formula	space group	theory	result
BaPtZn2Ge	I4mm	r2SCAN	volume 21 Å3/atom
MnAg2GeSe4	Pmn21, no. 31	r2SCAN+rVV10	E_form -0.4 eV/atom
ZnTaTi2	P4/mmm, no. 123	r2SCAN	magnetic moment 0.0 μB/atom
NH4C2HO4	P21/c	r2SCAN+rVV10	density of states effective mass for electrons 2.9 m_e; effective density of states in the conduction band at 300 K 1.2e+20 cm^-3; E_CB2 − E_CB1 0.00 eV; hole effective mass 2.9 m_e; hole DOS mass m_dh 6.0 m_e; VB effective density of states at 300 K 3.7e+20 cm^-3
Cs3BiP2O8	P-3m1, no. 164	r2SCAN shifted to the HSE06 gap	refractive index for 589 nm light polarised normal to the c axis 1.77; refractive index n_c at 589 nm 1.75
PaRb2I6	Fm-3m, no. 225	r2SCAN+rVV10	unsigned on-site spin magnetic moment (Pa, w/ SOC) 0.95 Bohr magnetons
ZnTiZr2N	P4/mmm, no. 123	r2SCAN	EFG V_zz (Zr) -12.6 ×10²¹ V/m²; zirconium electric field gradient (EFG) asymmetry parameter 0.12; size of the Zr NMR quadrupolar coupling C_Q 53.7 MHz; maximum zirconium nuclear quadrupole resonance (NQR) frequency 16.1 MHz; EFG V_zz (Ti) -11.5 ×10²¹ V/m²; titanium electric field gradient (EFG) asymmetry parameter 0.00
AuLa5Ge3	P-62m, no. 189	r2SCAN	average La Bader charge 1.28 e; average Au Bader charge -1.03 e; average Ge Bader charge -1.80 e
SnAg2La5	I4/mcm, no. 140	r2SCAN	E_form -0.4 eV/atom
AgLa3	P4/mmm, no. 123	r2SCAN	R at λ = 450 nm 62 %; R at λ = 550 nm 68 %; R at λ = 633 nm 68 %; R at λ = 650 nm 68 %
Cu2LaCaGe4	Amm2, no. 38	r2SCAN	intraband plasma frequency 4.03 eV; rms Fermi velocity ⟨v_F²⟩^(1/2) 6.50 ×10⁵ m/s; ρ_0λ product 20.9 ×10⁻¹⁶ Ω m²; smallest intraband plasma frequency 2.84 eV; plasma frequency along the direction where it is highest 4.54 eV; ρ_0λ along the best axis 17.2 ×10⁻¹⁶ Ω m²
YRh4B	P6/mmm	r2SCAN	average Bader volume of Y 14.6 Å³; average Bader volume of Rh 17.1 Å³; average Bader volume of B 7.0 Å³